Simulation summary

Q: What does MACE-MPA-0 (machine-learned potential) give for BaSrTi2O6 (space group Fm-3m) (remark: doubtful: the cell and its end members may not have kept one structure)?
A: The mixing energy relative to SrTiO3 and BaTiO3 in the I4/mcm structure is 6.663 meV atom⁻¹.